{"formula": "(11-2)-oriented SrLa2IrO6 surface", "sg": "P2_1/c, #14", "xc": "DFT (r2SCAN)", "surface energy [J m-2]": 1.04}
{"formula": "(221)-oriented Be4PoTe3 surface", "sg": "P-43m, #215", "xc": "r²SCAN+rVV10", "remark": "may be polar", "surface energy [J m-2]": 0.83}
{"formula": "(0001)-oriented NdThNi4 surface", "sg": "P6/mmm, #191", "case": "non-spin-polarized", "xc": "DFT (PBEsol)", "surface energy [J m-2]": 1.54}
{"formula": "TiAl2Si", "sg": "I-4m2", "case": "(110) surface", "xc": "DFT (r2SCAN)", "surface energy [J m-2]": 1.54}
{"formula": "(310)-oriented Pt3CuBe4 surface", "sg": "Im-3m, #229", "xc": "DFT (r2SCAN)", "surface energy [J m-2]": 1.90}
{"formula": "(10-1)-oriented SrCaZn2O4 surface", "sg": "P2_1/m, #11", "xc": "DFT (r2SCAN)", "surface energy [J m-2]": 1.04}
{"formula": "AgCd2AlS4", "sg": "Pmn21", "case": "(010) surface", "xc": "r²SCAN+rVV10", "surface energy [J m-2]": 0.53}
{"formula": "NiCuBe2", "sg": "Fm-3m", "case": "(111) surface, no spin", "xc": "DFT (r2SCAN)", "surface energy [J m-2]": 2.32}